DFT results

CaTiSb2 (R-3m), Nb substituting for Ti, 1 in 7; DFT-r2SCAN; lattice constant a: 4.086 Å; lattice constant c: 21.84 Å; mean distance from the doped site to its 6 nearest neighbours: 2.850 Å; change in volume per atom: -0.122 %
Pd3Sb2 (Ibam, #72), neutral antimony vacancy defect, supercell of 30 atoms; r2SCAN+SOC; density of states within about 0.4 eV of the Fermi level: 0.410 states/eV per atom
HfZrBi (I4mm, #107), neutral bismuth vacancy defect, 27-atom cell, μi = μi(pure element); optB88-vdW (remark: doubtful: it includes the strain energy of another functional's geometry); formation energy: 2.9 eV
ZrFe4Al8 (C2/m), neutral Fe-on-Al antisite (14-fold site), 26-atom cell; HISS; density of states within about 0.4 eV of the Fermi level: 0.280 states/eV per atom; spin polarisation near the Fermi level: -17.89 %; net spin moment of the cell: 21.5 μB; largest spin moment on one atom: 3.119 μB
MgLaSn (I4/mmm, #139); DFT-PBEsol; elastic constant C33: 112.0 GPa; elastic constant C44: 25.02 GPa; Poisson's ratio (Hill average): 0.241; longitudinal speed of sound in a polycrystal: 4.235 km/s; transverse speed of sound in a polycrystal: 2.474 km/s; elastic Debye temperature: 269.3 K
Fr2LuAgBr6 (I4/mmm, #139), chlorine-for-bromine substitution, site fraction 1/18; DFT-PBEsol; substitution energy: -0.3 eV
NiS6F2 (C2/m, #12), oxygen-for-fluorine substitution, site fraction 1/8; DFT-HSE06; calculated widest gap near the Fermi level: 2.292 eV; calculated gap between filled and empty levels: 2.292 eV; net spin moment of the cell: 1 μB; largest spin moment on one atom: 0.554 μB
Co5Ni (P-62m, #189); r2SCAN+rVV10; formation energy: 0.0 eV per atom
(010) Fr2Na3I5 surface (C2/m, #12), thickness t = 9.9 Å; HSE03; electron affinity: 2.0 eV
Hf6In2S (Fm-3m, #225); r2SCAN+D3(BJ); calculated smallest direct gap: 0.206 eV
CdSiP2 (I-42d), Ti substituting for Cd, 1 in 10; PBEsol+SOC; net spin moment of the cell: 2 μB; largest spin moment on one atom: 1.246 μB; largest orbital moment on one atom, in size: 0.022 μB
Cd4SnS5 (I4/mmm, #139); MACE-MPA-0 (machine-learned potential); lowest optical phonon at the zone centre (negative if imaginary): 37.95 cm⁻¹
(11-20) PtCu2 surface (P-3m1, #164), thickness t = 4.0 Å; MEAM (force field); surface energy: 1.7 J/m²
ZrMoN2 (R-3), neutral Mo-on-Zr antisite (site 2 of 2), 48-atom cell; DFT-r2SCAN; density of states within about 0.4 eV of the Fermi level: 0.305 states/eV per atom
Co3Al2Si (P4/mmm, #123); DFT-r2SCAN; formation energy: -0.5 eV per atom
FeSi-type cobalt monosilicide, beryllium-for-cobalt substitution, site fraction 1/16; DFT-HSE06; calculated gap between filled and empty levels: 0.000 eV
tribarium silicate (I4/mcm, #140), bismuth-for-barium substitution (10-fold site), site fraction 1/12; MACE-MPA-0 (machine-learned potential); substitution energy: 4.5 eV
Pt3TeS5, 2D form; DFT-PBEsol (remark: doubtful); ionization energy: 5.4 eV
LiFePb2O6 (C2/c, #15); DFT-r2SCAN (remark: not the ground state); shortest distance between two atoms: 1.913 Å
InSbTe2 (R3m, #160), selenium-for-tellurium substitution (site 1 of 2), site fraction 1/14; DFT-HSE06; calculated widest gap near the Fermi level: 0.271 eV; calculated gap between filled and empty levels: 0.271 eV
CaMgAu4In2 (R-3m), (11-20) surface, 4.8 Å film; DFT-HSE06 (remark: doubtful: it includes the strain energy of another functional's geometry); surface energy: 0.7 J/m²
Sn2TeSe6, neutral tellurium on the tin site in a sheet, supercell of 27 atoms; DFT-PBEsol; electron affinity: 5.0 eV
La3HfSb5 (P63/mcm, #193); DFT-r2SCAN; density of states within about 0.4 eV of the Fermi level: 0.283 states/eV per atom
MnSeF (P3m1), sheet, 2 layers; r2SCAN+rVV10; cleavage energy: 0.3 J/m²
V3Mo (Immm); DFT-PBEsol; density of states within about 0.2 eV of the Fermi level: 1.276 states/eV per atom; mean Fermi velocity: 3.424 10⁵ m/s; shear modulus (Hill average): 42.99 GPa; Young's modulus (Hill average): 121.0 GPa; Poisson's ratio (Hill average): 0.407; longitudinal speed of sound in a polycrystal: 5.978 km/s
tungsten diselenide, scandium-for-tungsten substitution in a sheet, dopant: Sc, 8.33%; DFT-HSE06; work function: 5.2 eV
(010) Ga3NAsSb surface (Cm, #8), thickness t = 5.7 Å; DFT-PBEsol; electron affinity: 4.5 eV
Co7Ga (Fm-3m); DFT-PBEsol; density of states within about 0.4 eV of the Fermi level: 1.398 states/eV per atom; spin polarisation near the Fermi level: -54.60 %; largest spin moment on one atom: 1.507 μB
(100) K2CuVSe4 surface (Fddd, #70), thickness t = 6.9 Å; HISS (remark: doubtful: the run may have ended in a false, metastable or unconverged electronic or spin state); calculated band gap: 0.7 eV
SnTeS4, neutral tellurium on the sulfur site (next to 1 Sn and 2 Te) in a sheet, 36-atom cell, μi = μi(pure element); PET-OMAD-S (machine-learned potential); formation energy: 0.3 eV
LaPtAl (Pnma, #62); DFT-PBEsol; density of states within about 0.4 eV of the Fermi level: 0.568 states/eV per atom
Ga4BP5 (R3m), (11-20) surface, 7.4 Å film; HISS; calculated band gap: 2.0 eV